[a mean-field microkinetic model on r²SCAN+rVV10//rev-vdW-DF2 (worse than guessing on published processes)] thermal ALD of CuAl2 on Al/Cu-terminated θ-CuAl2(101) from Cu(P(CH3)3)(acac), then Al(N(CH3)2)3, then H2, doses: 10 Pa for 2 s then 100 Pa for 10 s then 100 Pa for 10 s, with 5 s purges, acac: acetylacetonate (remark: this model missed its lab check; growth from the precursor alone may be false; the precursor already loosens a ligand as it lands; the model has no sink for the precursor's carbon, so any that stays limits growth; saturation is unsure, as dense layers rebuild the surface; no growth of CuAl2, with solid Al2O3 favoured; that may be false, as this functional puts deposition too far uphill): net number of Al atoms deposited per unit area per cycle at 100 °C = -0.0062 atoms/nm², net number of Cu atoms deposited per unit area per cycle at 100 °C = 0.0058 atoms/nm²
[r²SCAN-D4/SMD//B3LYP-D4 with 12 explicit outer waters] proton dissociation step [Co(C3H4N2)(H2O)5]^3+ <=> [Co(C3H4N2)(OH)(H2O)4]^2+ + H^+ in water, ligand, in any protonation state: imidazole (remark: the same calculation in ωB97M-V/SMD missed its lab check; the method's mean absolute error on like measurements is 2.6 log units; a species may have a lower form): dissociation constant (pKa, 25 °C) = 1.9
[HSE06 hybrid DFT] interstitial O in amorphous In-Ga-Zn oxide (In:Ga:Zn = 2:1:2), at a site where it rests at charge 0 as a peroxide ion, with O bonded to Ga at 1.93 Å, In at 2.32 Å, In at 2.50 Å, and O bonded to Ga at 1.99 Å, Zn at 2.05 Å, Fermi level at the conduction band minimum, against ½O2 (remark: a learned potential made the glass; not checked against measurements, and a related check on crystals missed; one site in one model; includes a lasting rearrangement of the glass): formation energy at charge -2 = -0.53 eV
[RPBE + harmonic transition-state theory on rescaled rev-vdW-DF2 geometries and vibrations] inward diffusion of chlorine at the Al-terminated (110) face of γ-TiAl, indices of the four-atom cell, 1.5 Cl atoms/nm², from its most stable site on the surface to that up to 2.15 Å deep (remark: not checked against measurements; the saddle leads to a state with a displaced host atom): decadic logarithm of the 200 °C rate coefficient in s⁻¹ = -34.0, decadic logarithm of the 300 °C rate coefficient in s⁻¹ = -26.0, decadic logarithm of the 400 °C rate coefficient in s⁻¹ = -20.4
[r²SCAN on r²SCAN+rVV10 geometries] β-Si3N4(0001) surface with 6.0 NH2 and 6.0 NH groups per nm², C atom (in C8H21N3Ta; bonded to 3 H and C; one of 5 alike) of the adsorbed product of the step N-Ta(NtBu)(NEt2)2* + NH3 → N-Ta(NtBu)(NH2)(NEt2)* + HNEt2 (earlier: Ta(NtBu)(NEt2)3 binds at N-H and loses NEt2 as HNEt2), coverage 0.67 × 10¹⁴ cm⁻² (remark: the product may have lower forms): ground-state q_Bader(C) = -0.01 e, C Bader charge (core-hole state, incl. hole charge) = -1.06 e, core-hole-induced increase in the adsorbate's Bader electron count (overestimates CT) = 0.10, highest minus lowest initial-state C 1s core-level shift (CLS) among like atoms = 0.37 eV
[r²SCAN+rVV10//rev-vdW-DF2] HCHO(ads) → CH2(ads) + O(ads) on MeCp-covered Ir(111) (1.9 MeCp/nm²), slab cell with a surface area of 1.61 nm² (remark: the same calculation in rev-vdW-DF2 missed its lab check on clean surfaces' barriers; any barrier to entering the layer is left out): apparent activation energy relative to the gas-phase reactant = -0.20 eV
[PBEsol ΔSCF on r²SCAN+rVV10 geometries] pristine GaN(10-10), Si atom (in H7NSi3; bonded to 3 H and N) of reacted trisilylamine (split into H7NSi3 (on N) and 2 × H (on Ga)), coverage 1.01 × 10¹⁴ cm⁻² (remark: its lab check passed, but had no case like this; other products may be lower): Si 2p3/2 core ionization energy (relative to the vacuum level of the surface with no adsorbate, calibrated using one experimental peak) = 106.52 eV
[r2SCAN meta-GGA] interstitial C at the Σ11 (113)[1-10] symmetric tilt grain boundary in fluorite CoSi2, 1.07 solute atoms per nm² (remark: not checked against measurements): segregation energy relative to the equivalent site in bulk CoSi2 (negative if bound), most stable site = -0.83 eV
[RPBE on r²SCAN geometries] tantalum silicide TaSi2 in P6222, substitutional Os impurity at the Si site (Os(Si)), chemical-potential range limited by precipitation of the pure elements or by vacancies forming spontaneously, without other compounds as competing phases (remark: not checked against measurements): defect formation energy of dissolved Os, Ta-rich chemical potentials, bulk Os reference = 1.12 eV, defect formation energy of dissolved Os, Si-rich chemical potentials, bulk Os reference = 1.79 eV
[ωB97M-V/SMD//B3LYP-D4] IM3 for H₂O attack on the Si-O bond of Si(OH)2F-OSi(OH)3 (SiO2 cluster model) in aqueous solution, 6 further explicit waters, in pure water, associative path; at this point: adduct: Si(central)–O(leaving) Wiberg index = 0.32, IAO atomic charge at the Si centre = 1.93 e, q_IAO(leaving O) = -0.86 e
[HSE06 hybrid DFT] near-interface Si_Al in an a-Al2O3/a-SiO2 stack, layer: amorphous Al2O3, distance from interface 2: 1.0 Å, bonded atoms: 4 O (remark: one site in one model; one charge is only metastable; the glass itself may hold the carrier; this method missed its lab check): trap energy ET − EV for the +1/-1 transition, with respect to the a-SiO2 valence band = 5.96 eV, EC − Et (+1/-1, a-SiO2) = 1.51 eV
[r²SCAN on HSE06 geometries] HfO2 in Pca21, W on Hf's site, charge 0, spin 1, about C1 symmetry, nucleus: Hf with 7 O at 2.03 to 2.25 Å, 3.48 Å from the atom with the most spin (remark: hardly checked against measurements for such a metal; the electron may be partly the host's own; the isotropic part lacks core polarization): isotropic component of the ¹⁷⁷Hf hyperfine tensor = 6.92 MHz, ¹⁷⁷Hf dipolar HFC A_dip (A∥ = A_iso + 2A_dip) = 0.30 MHz
[r²SCAN on r²SCAN+rVV10 geometries] pristine GaAs(110), F atom (bonded to Ga of the surface) of reacted XeF2 (split into Xe (with no bond to the surface), F (on Ga) and F (on As)), coverage 0.74 × 10¹⁴ cm⁻² (remark: other products may be lower): ground-state q_Bader(F) = -0.74 e, F Bader charge (core-hole state, incl. hole charge) = 0.00 e, core-hole-induced increase in the adsorbate's Bader electron count (overestimates CT) = 0.23
[LAK ΔSCF on r²SCAN geometries] amorphous multicomponent oxide with In, Ga and Zn cations in a mole ratio of 10:1:1, Zn atom (neighbours O at 1.94, 1.94, 1.96 and 2.17 Å; nearest metal In at 2.97 Å; 2.18 Å from the defect) at an O vacancy (charge +2; the missing O was bonded to 2 In and 2 Zn; nearest metals Zn at 2.2 Å, In at 2.3 Å, In at 2.5 Å, Zn at 2.5 Å and In at 3.4 Å) (remark: not checked against measurements; a learned potential made the glass; without the cell's charged background, about 0.2 eV higher per unit of positive charge): Zn 2p core-level binding energy shift relative to the Zn average in the defect-free film = 0.39 eV
[r2SCAN meta-GGA] 4H-SiC, B–Mg complex (B(Si)–Mg(Si)), 4H polytype, charge -2, C1 symmetry, local vibrational mode: the 3rd highest of 3, mostly of atoms other than the defect's B, in a phonon gap: squared amplitude of the normalized mass-weighted eigenvector on a C atom 1.66 Å from the defect B = 0.28, squared amplitude of the normalized mass-weighted eigenvector on a C atom 1.80 Å from the defect B = 0.18, fraction of the mode's kinetic energy localized on the defect's B atom = 0.05, squared amplitude of the normalized mass-weighted eigenvector on a C atom 1.77 Å from the defect B = 0.03, squared amplitude of the normalized mass-weighted eigenvector on a C atom 1.76 Å from the defect B = 0.02
[LDA on r²SCAN+rVV10 geometries] a free-standing (101) film of 6 cation layers cut from tetragonal (P42/nmc) ZrO2, indexed on a 3.6 × 3.6 × 5.2 Å cell, with 2 H2O taken up on each face, doped with 2 Gd for Zr and 1 O vacancy per 45 Å² cell, dopants in the second cation layer (remark: not checked against measurements; includes a lasting rearrangement of the host): dopant solution energy (bixbyite Gd2O3 consumed, monoclinic ZrO2 formed) = -0.602 eV per Gd
[HSE06 hybrid DFT] hexagonal La2O3 in P-3m1, Hf–O complex (Hf(La)–O(i)), charge +2, spin 1/2, about C1 symmetry, nucleus: La with 7 O at 2.35 to 2.75 Å, 2.75 Å from the atom with the most spin (remark: the isotropic part lacks core polarization): smallest-magnitude principal value of the HFC tensor A(¹³⁹La) = -22.3 MHz, lanthanum-139 principal hyperfine constant A2 (second largest in magnitude) = -23.4 MHz, ¹³⁹La A-tensor principal component (largest in magnitude) = -27.1 MHz
[HSE06-D3(BJ)//r²SCAN+rVV10] bare bixbyite Sc2O3(111) surface, reaction Sc* + TaCl5(g) → [1 Ta in Sc's place, with 2 Cl adsorbed]* + ScCl3(g) at a top Sc atom (originally bonded to 5 O), 1.67 nm² slab cell (remark: not checked against measurements): reaction energy of the conversion = -3.61 eV
[r²SCAN+rVV10//rev-vdW-DF2] the reaction cyclo[CH2CH2CH2CHCHCH]* → chd* + H* on Al/Ru-terminated RuAl(110), chd: 1,3-cyclohexadiene (remark: the same calculation in rev-vdW-DF2 missed its lab check; the slab's lower magnetic state isn't used): reaction barrier measured from the adsorbed reactant = 0.20 eV
[r²SCAN+rVV10] (-111)-oriented monoclinic ZrO2 after surface hydroxylation (4.5 × 10¹⁴ OH/cm² in bridging sites), C atom (bonded to 3 H and C; C-C 1.53 Å; one of 2 alike) of intact adsorbed GaEt3, coverage 0.75 × 10¹⁴ cm⁻² (remark: a bond of the surface opens): length of the C–H bond = 1.09 angstrom, height above the topmost non-hydrogen atom of the adsorbate-free surface = 2.4 angstrom
[PW6B95-D3(BJ)//ωB97X-D3(BJ)] gas-phase silylation Ir(EtCp)(CO)2 + SiH4 → Ir(SiH3)(CO)2 + EtCpH, EtCpH: 1-ethylcyclopentadiene (remark: not checked against measurements): TS enthalpy at 298 K relative to separated reactants (singlet pathway, step 2 of 2) = 129.7 kJ mol⁻¹
[ωB97X-D3(BJ)] transition state of the gas-phase protolysis RuCp2 + HBr → RuCpBr + CpH, on the singlet potential energy surface: d(Ru–C) of the breaking bond = 2.19 angstrom, Ru–C Mayer BO (bond being broken) = 2.13, d(H–Br) of the breaking bond = 2.22 angstrom, H–Br Mayer BO (bond being broken) = 0.18, Ru-Br distance (forming bond) = 3.43 angstrom, MBO(Ru···Br) for the bond being formed = 0.21
[DFT (PBEsol)] isolated Pd(ads) at step B (triangular microfacet) of Al(111) (remark: the adatom is metastable, as it's lower once it enters or rearranges the surface): adatom energy at the step bottom relative to the terrace = -0.962 eV
[optB88-vdW//rev-vdW-DF2] the reaction N2H4* → NH2NH* + H* on Mo(321) precovered with 3.0 (CH3)3CN per nm², 1.67 nm² cell (remark: the same calculation in rev-vdW-DF2 missed its lab check on clean surfaces' barriers; the layer has a lower arrangement that the search missed; the search may have missed a lower arrangement of the layer; the clean surface's cell may differ in width): transition-state energy relative to that on the clean surface, both referenced to the gas phase = 0.19 eV